Computed values

DFT-PBEsol run on HfZrTiSe6, isolated sheet, -1.2% biaxial strain in its plane (remark: doubtful) finished: density of states within about 0.2 eV of the Fermi level = 0.166 states/eV per atom
rev-vdW-DF2 run on boron antimonide in P-6m2, #187 finished: volume = 22.9 Å³/atom